DFT results

| crystal | case | method | remark | result |
|---|---|---|---|---|
| the reaction Mo((CH3)3CN)2Cl2* → Mo(CH3C(CH2)(CH3)N)((CH3)3CN)Cl2* + H* on Mo(110) precovered with 14.3 Al per nm² | 1.75 nm² cell | optB88-vdW//rev-vdW-DF2 | the same calculation in rev-vdW-DF2 missed its lab check on clean surfaces' barriers; an adsorbed state may be short-lived; it may split as it lands | activation barrier from the adsorbed reactant 1.06 eV |
| H loss from cyclo[C(CF₃)CHC(CF₃)OSiHO]* to the surface, giving cyclo[C(CF₃)CHC(CF₃)OSiO]* + H*, on Ir(111) | - | rev-vdW-DF2 | this method missed its lab check; the saddle is mainly another motion than the bond's breaking | activation barrier from the adsorbed reactant 0.76 eV |
| Co(CO)* dissociation to Co* + CO* over Si-terminated CoSi₂(111) | - | RPBE//rev-vdW-DF2 | the barrier may be too low, as DFT didn't follow the whole path | activation barrier from the adsorbed reactant 1.61 eV |
| surface reaction CH₃C(C)(CH₂)NH₂_ads → CH₃C(CH₂)NH₂_ads + C_ads over Pt(111) | - | RPBE//rev-vdW-DF2 | - | activation barrier from the adsorbed reactant 0.43 eV |
| dissociation of adsorbed HCOOH into adsorbed HCOO and H on O-precovered Ru(0001) (5.9 O atoms per nm²) | surface cell area 1.02 nm² | rev-vdW-DF2 | this method missed its lab check on clean surfaces' barriers | activation barrier from the adsorbed reactant 0.56 eV; reverse activation barrier from the separately adsorbed products 1.02 eV; energy of the transition state less that on the clean surface, both relative to the gas 0.09 eV |
| surface reaction cyclo[C(CH₃)(NCH₃)N(CH₃)Si](ads) → SiN(C(CH₃)(NCH₃))(CH₃)(ads) on Ni(111) | - | rev-vdW-DF2 | this method missed its lab check; a bond is so stretched that an adsorbate may be little more than its pieces; the saddle has no imaginary mode on a rigid slab | activation barrier from the adsorbed reactant 0.00 eV |
| reaction AlH3(N(CH3)3)* → AlH2(N(CH3)3)* + H* on Al/Rh-terminated RhAl(110) precovered with 15.8 Al per nm² | surface cell area 1.01 nm² | optB88-vdW//rev-vdW-DF2 | the same calculation in rev-vdW-DF2 missed its lab check on clean surfaces' barriers; the surface itself rearranges; an adsorbed state may be short-lived; the barrier may be too high, as the path starts above the reactants' lowest state | activation barrier from the adsorbed reactant 0.58 eV |
| reaction Ni(Me-amd)* → Ni* + Me-amd* on Ni/Si-terminated NiSi(010) (axes b < a < c) | Me-amd: N,N'-dimethylacetamidinate | r2SCAN+rVV10//rev-vdW-DF2 | the same calculation in rev-vdW-DF2 missed its lab check; the barrier may be too low, as DFT didn't follow the whole path | activation barrier from the adsorbed reactant 0.65 eV |
| dissociation of adsorbed Al(CH₃)₃Cl into adsorbed Al(CH₃)₂Cl and CH₃ on the Al-terminated NiAl(100) surface | - | rev-vdW-DF2 | this method missed its lab check; a bond is so stretched that an adsorbate may be little more than its pieces | activation barrier from the adsorbed reactant 0.06 eV |
| the reaction SiH3CH3* → CH3* + SiH3* on Co/Si-terminated CoSi(100) precovered with 6.8 CH3 per nm² | 1.17 nm² cell | r2SCAN+rVV10//rev-vdW-DF2 | the same calculation in rev-vdW-DF2 missed its lab check on clean surfaces' barriers; the layer rearranges into a higher form than its reference, and a lower one may exist; the slab's lower magnetic state isn't used | activation barrier from the adsorbed reactant 1.51 eV; reverse activation barrier from the separately adsorbed products 0.91 eV; energy of the transition state relative to the gas-phase reactant 0.93 eV |
| fragmentation of surface-bound SiCl₃OH into SiCl₃ and OH adsorbates on Si-terminated Mo₃Si(110) after preadsorption of 11.8 × 10¹⁴ O atoms/cm² | surface cell area 1.35 nm² | rev-vdW-DF2 | this method missed its lab check on clean surfaces' barriers; the surface itself rearranges; it may split as it lands; the layer has a lower arrangement that the search missed; only an estimate, as no saddle converged | activation barrier from the adsorbed reactant 1.93 eV |
| C₂H₂* → 2 CH* over Al–Co-terminated CoAl(110) bearing 4.4 CO per nm² | surface cell area 0.91 nm² | optB88-vdW//rev-vdW-DF2 | the same calculation in rev-vdW-DF2 missed its lab check on clean surfaces' barriers | activation barrier from the adsorbed reactant 1.76 eV; reverse activation barrier from the separately adsorbed products 1.01 eV; energy of the transition state less that on the clean surface, both relative to the gas 0.23 eV |
| the reaction Ti(N(CH3)2)2Cl2* → Ti(N(CH3)2)2Cl* + Cl* on Al-terminated γ-TiAl(110) precovered with 3.7 CH3CH(CH2)CH3 per nm² | 1.37 nm² cell | optB88-vdW//rev-vdW-DF2 | the same calculation in rev-vdW-DF2 missed its lab check on clean surfaces' barriers; the surface itself rearranges; the layer rearranges into a higher form than its reference, and a lower one may exist; may include a further rebuilding of the surface; getting through the layer probably has a higher barrier | activation barrier from the adsorbed reactant 1.75 eV; energy of the transition state relative to the gas-phase reactant 0.97 eV |
| dissociation of adsorbed SiI₃N(CH₃)₂ into adsorbed SiI₂N(CH₃)₂ and I on the Si/Ti-terminated Ti₅Si₃(0001) surface | - | r2SCAN+rVV10//rev-vdW-DF2 | the same calculation in rev-vdW-DF2 missed its lab check; run without spin, with rev-vdW-DF2's change with spin added; the program warned about an electronic state; it probably has a faster way to split; the saddle is mainly another motion than the bond's breaking | activation barrier from the adsorbed reactant 0.00 eV; energy of the transition state relative to the gas-phase reactant -2.03 eV |
| reaction Mo((CH3)3CN)2(N(CH3)2)2* → Mo((CH3)3CN)2(CH3NCH2)(N(CH3)2)* + H* on Si-terminated tetragonal MoSi2(112) precovered with 3.6 I per nm² | surface cell area 1.65 nm² | r2SCAN+rVV10//rev-vdW-DF2 | the same calculation in rev-vdW-DF2 missed its lab check on clean surfaces' barriers | activation barrier from the adsorbed reactant 1.70 eV |
| SiH₃Cl(ads) → SiH₃(ads) + Cl(ads) on TiSi₂(111) (C54 phase, Si termination, F precoverage 15.4 nm⁻²) | surface cell area 1.36 nm² | optB88-vdW//rev-vdW-DF2 | the same calculation in rev-vdW-DF2 missed its lab check on clean surfaces' barriers; the surface itself rearranges; the layer rearranges into a lower form than its reference; the layer has a lower arrangement that the search missed; the barrier may be too high, as the path starts above the reactants' lowest state; counts from the reactant's rearranged layer; the top may be too high, as its layer is in a higher form than the reactant's; may include a further rebuilding of the surface | activation barrier from the adsorbed reactant 1.90 eV |